Calculations on Pt3Cu (Cmmm) with r2SCAN yield an imaginary part of the interband dielectric function at 3 eV of 9.2 and an imaginary part of the interband dielectric function at 5 eV of 4.8.